Computed values

Task: estimate the PET-MAD-S 1.6 (machine-learned potential) result for trigonal CaSn₂Se₃ (No. 164).
Answer: elastic constant C44 41.67 GPa, VRH Poisson's ratio 0.267, longitudinal acoustic velocity (polycrystalline average) 4.141 km/s, transverse wave speed c_T in a polycrystalline solid 2.336 km/s and Debye temperature (elastic) 256.9 K

Task: estimate the PET-OMAD-S (machine-learned potential) result for tetragonal MgAs₂ (No. 98).
Answer: elastic constant C44 20.87 GPa and VRH Poisson's ratio 0.328

Q: What does GGA-PBEsol give for trigonal InGa₅P₅Sb (No. 156)?
A: The elastic constant C44 is 33.61 GPa, the VRH Poisson's ratio is 0.265, the Vickers hardness (empirical model) is 5.969 GPa, the longitudinal acoustic velocity (polycrystalline average) is 5.188 km/s, the transverse wave speed c_T in a polycrystalline solid is 2.933 km/s and the Debye temperature (elastic) is 345.1 K.

Task: estimate the PET-OMat-S (machine-learned potential) result for trigonal Ba₂PbS₃ (No. 164).
Answer: elastic constant C44 33.23 GPa, VRH Poisson's ratio 0.268, longitudinal acoustic velocity (polycrystalline average) 3.861 km/s, transverse wave speed c_T in a polycrystalline solid 2.175 km/s and Debye temperature (elastic) 228.3 K

Q: What does PET-OMAD-S (machine-learned potential) give for tetragonal Mo₂RuAl (No. 99)?
A: The elastic constant C44 is 62.59 GPa, the VRH Poisson's ratio is 0.350, the longitudinal acoustic velocity (polycrystalline average) is 5.944 km/s, the transverse wave speed c_T in a polycrystalline solid is 2.854 km/s and the Debye temperature (elastic) is 391.5 K.

Q: What does PET-OMAD-S (machine-learned potential) give for hexagonal NaCdP (No. 194)?
A: The elastic constant C44 is 15.25 GPa, the VRH Poisson's ratio is 0.258, the longitudinal acoustic velocity (polycrystalline average) is 3.693 km/s, the transverse wave speed c_T in a polycrystalline solid is 2.108 km/s and the Debye temperature (elastic) is 248.6 K.

Task: estimate the PET-OMAD-S (machine-learned potential) result for rhombohedral InGa₃AsBi₃ (No. 160).
Answer: elastic constant C44 13.03 GPa, VRH Poisson's ratio 0.336, longitudinal acoustic velocity (polycrystalline average) 2.978 km/s, transverse wave speed c_T in a polycrystalline solid 1.480 km/s and Debye temperature (elastic) 157.7 K

Task: estimate the PET-OMat-S (machine-learned potential) result for tetragonal PdNi₂Al (No. 123).
Answer: elastic constant C44 101.0 GPa, VRH Poisson's ratio 0.335, longitudinal acoustic velocity (polycrystalline average) 5.669 km/s, transverse wave speed c_T in a polycrystalline solid 2.822 km/s and Debye temperature (elastic) 406.3 K

Q: What does PET-OMAD-S+D3(BJ) (machine-learned potential) give for tetragonal ordered Mg₀.₅Cd₀.₂₅Zn₀.₂₅S (No. 121)?
A: The elastic constant C44 is 27.09 GPa, the VRH Poisson's ratio is 0.368, the longitudinal acoustic velocity (polycrystalline average) is 5.160 km/s, the transverse wave speed c_T in a polycrystalline solid is 2.356 km/s and the Debye temperature (elastic) is 284.2 K.

Task: estimate the GFN1-xTB (tight binding) result for cubic InB₃N₄ (No. 215).
Answer: elastic constant C44 142.6 GPa, VRH Poisson's ratio 0.287, Vickers hardness (empirical model) 18.66 GPa, longitudinal acoustic velocity (polycrystalline average) 8.971 km/s, transverse wave speed c_T in a polycrystalline solid 4.901 km/s and Debye temperature (elastic) 806.9 K

Task: estimate the SevenNet-0 (machine-learned potential) result for tetragonal Ba₂MgO₂I₂ (No. 139).
Answer: elastic constant C44 1.66 GPa, VRH Poisson's ratio 0.236, longitudinal acoustic velocity (polycrystalline average) 2.342 km/s, transverse wave speed c_T in a polycrystalline solid 1.377 km/s and Debye temperature (elastic) 149.1 K

Q: What does r²SCAN give for cubic Hf₂CrPd (No. 225)?
A: The elastic constant C44 is 51.45 GPa, the VRH Poisson's ratio is 0.332, the longitudinal acoustic velocity (polycrystalline average) is 4.391 km/s, the transverse wave speed c_T in a polycrystalline solid is 2.200 km/s and the Debye temperature (elastic) is 285.6 K.

Q: What does PET-MAD-S 1.6 (machine-learned potential) give for Cd2PbSSeTe (I4mm)?
A: The elastic constant C44 is 17.77 GPa, the VRH Poisson's ratio is 0.297, the longitudinal acoustic velocity (polycrystalline average) is 3.297 km/s, the transverse wave speed c_T in a polycrystalline solid is 1.770 km/s and the Debye temperature (elastic) is 198.2 K.

Q: What does GFN1-xTB (tight binding) give for trigonal Al₃P₂As (No. 156)?
A: The elastic constant C44 is 29.80 GPa, the VRH Poisson's ratio is 0.286, the Vickers hardness (empirical model) is 5.214 GPa, the longitudinal acoustic velocity (polycrystalline average) is 6.407 km/s, the transverse wave speed c_T in a polycrystalline solid is 3.506 km/s and the Debye temperature (elastic) is 418.8 K.

Q: What does PET-OMAD-S (machine-learned potential) give for Ta3Nb3CN2 (P3m1)?
A: The elastic constant C44 is 74.10 GPa, the VRH Poisson's ratio is 0.329, the longitudinal acoustic velocity (polycrystalline average) is 5.474 km/s, the transverse wave speed c_T in a polycrystalline solid is 2.764 km/s and the Debye temperature (elastic) is 388.6 K.

Task: estimate the PET-OMat-S (machine-learned potential) result for trigonal InAl₃P₃Bi (No. 156).
Answer: elastic constant C44 27.26 GPa, VRH Poisson's ratio 0.293, longitudinal acoustic velocity (polycrystalline average) 4.850 km/s, transverse wave speed c_T in a polycrystalline solid 2.623 km/s and Debye temperature (elastic) 298.4 K

Task: estimate the PET-OMat-S (machine-learned potential) result for rhombohedral ordered Zn₀.₂₅Cd₀.₇₅S₀.₂₅Te₀.₇₅ (No. 160).
Answer: elastic constant C44 13.33 GPa, VRH Poisson's ratio 0.326, longitudinal acoustic velocity (polycrystalline average) 3.368 km/s, transverse wave speed c_T in a polycrystalline solid 1.710 km/s and Debye temperature (elastic) 179.8 K

Q: What does PET-OMat-S (machine-learned potential) give for tetragonal ZnInAlS₄ (No. 82)?
A: The elastic constant C44 is 33.20 GPa, the VRH Poisson's ratio is 0.252, the longitudinal acoustic velocity (polycrystalline average) is 4.487 km/s, the transverse wave speed c_T in a polycrystalline solid is 2.583 km/s and the Debye temperature (elastic) is 298.8 K.

Q: What does MACE-MPA-0 (machine-learned potential) give for trigonal ordered Cd₂SnSe₀.₅Te₂.₅ (No. 156)?
A: The elastic constant C44 is 18.06 GPa, the VRH Poisson's ratio is 0.329, the longitudinal acoustic velocity (polycrystalline average) is 3.162 km/s, the transverse wave speed c_T in a polycrystalline solid is 1.597 km/s and the Debye temperature (elastic) is 173.0 K.

Q: What does PET-OMAD-S (machine-learned potential) give for trigonal AlGeSb (No. 164)?
A: The elastic constant C44 is 23.50 GPa, the VRH Poisson's ratio is 0.273, the Vickers hardness (empirical model) is 3.968 GPa, the longitudinal acoustic velocity (polycrystalline average) is 4.354 km/s, the transverse wave speed c_T in a polycrystalline solid is 2.433 km/s and the Debye temperature (elastic) is 266.8 K.

Q: What does MACE-MPA-0 (machine-learned potential) give for tetragonal TiTaZn₄ (No. 123)?
A: The elastic constant C44 is 98.38 GPa, the VRH Poisson's ratio is 0.289, the longitudinal acoustic velocity (polycrystalline average) is 4.796 km/s, the transverse wave speed c_T in a polycrystalline solid is 2.613 km/s and the Debye temperature (elastic) is 352.0 K.

Task: estimate the MACE-MPA-0 (machine-learned potential) result for rhombohedral CsNa₂As (No. 160).
Answer: elastic constant C44 3.43 GPa and VRH Poisson's ratio 0.235

Task: estimate the Stillinger-Weber (force field) result for trigonal CdHgZn₄S₆ (No. 156).
Answer: elastic constant C44 23.99 GPa, VRH Poisson's ratio 0.339, longitudinal acoustic velocity (polycrystalline average) 4.993 km/s, transverse wave speed c_T in a polycrystalline solid 2.467 km/s and Debye temperature (elastic) 296.9 K

Task: estimate the PET-MAD-S 1.6 (machine-learned potential) result for hexagonal LaAgCuAl₃ (No. 187).
Answer: elastic constant C44 49.67 GPa, VRH Poisson's ratio 0.282, longitudinal acoustic velocity (polycrystalline average) 4.970 km/s, transverse wave speed c_T in a polycrystalline solid 2.740 km/s and Debye temperature (elastic) 342.2 K

Task: estimate the EAM (force field) result for TiCu2 (P6/mmm).
Answer: elastic constant C44 24.57 GPa, VRH Poisson's ratio 0.316, longitudinal acoustic velocity (polycrystalline average) 4.831 km/s, transverse wave speed c_T in a polycrystalline solid 2.505 km/s and Debye temperature (elastic) 346.1 K

Task: estimate the PET-OMat-S (machine-learned potential) result for trigonal Nb₂W₂TiC₅ (No. 156).
Answer: elastic constant C44 74.00 GPa, VRH Poisson's ratio 0.307, longitudinal acoustic velocity (polycrystalline average) 6.833 km/s, transverse wave speed c_T in a polycrystalline solid 3.604 km/s and Debye temperature (elastic) 538.8 K

Q: What does PET-OMat-S (machine-learned potential) give for tetragonal ordered In₀.₅Ga₀.₁₂₅Al₀.₃₇₅P (No. 115)?
A: The elastic constant C44 is 49.08 GPa, the VRH Poisson's ratio is 0.273, the Vickers hardness (empirical model) is 5.670 GPa, the longitudinal acoustic velocity (polycrystalline average) is 5.628 km/s, the transverse wave speed c_T in a polycrystalline solid is 3.146 km/s and the Debye temperature (elastic) is 364.2 K.

Task: estimate the MACE-MPA-0 (machine-learned potential) result for MnOsSi4 (P4/mmm).
Answer: elastic constant C44 103.3 GPa, VRH Poisson's ratio 0.264, longitudinal acoustic velocity (polycrystalline average) 7.007 km/s, transverse wave speed c_T in a polycrystalline solid 3.967 km/s and Debye temperature (elastic) 546.2 K

Q: What does PET-OMat-S (machine-learned potential) give for tetragonal Ta₈Ga (No. 139)?
A: The elastic constant C44 is 77.19 GPa, the VRH Poisson's ratio is 0.374, the longitudinal acoustic velocity (polycrystalline average) is 3.929 km/s, the transverse wave speed c_T in a polycrystalline solid is 1.761 km/s and the Debye temperature (elastic) is 225.8 K.

Q: What does PET-OMAD-S (machine-learned potential) give for trigonal SrMgAu₂Si₂ (No. 164)?
A: The elastic constant C44 is 31.74 GPa, the VRH Poisson's ratio is 0.276, the longitudinal acoustic velocity (polycrystalline average) is 4.049 km/s, the transverse wave speed c_T in a polycrystalline solid is 2.253 km/s and the Debye temperature (elastic) is 276.3 K.

Task: estimate the PET-MAD-S 1.6 (machine-learned potential) result for trigonal HgMg₂SSe₂ (No. 156).
Answer: elastic constant C44 16.03 GPa, VRH Poisson's ratio 0.347, longitudinal acoustic velocity (polycrystalline average) 3.962 km/s, transverse wave speed c_T in a polycrystalline solid 1.918 km/s and Debye temperature (elastic) 216.0 K

Q: What does r²SCAN give for stannite Cu₂HgSiTe₄?
A: The elastic constant C44 is 33.49 GPa, the VRH Poisson's ratio is 0.293, the longitudinal acoustic velocity (polycrystalline average) is 3.580 km/s, the transverse wave speed c_T in a polycrystalline solid is 1.937 km/s and the Debye temperature (elastic) is 211.9 K.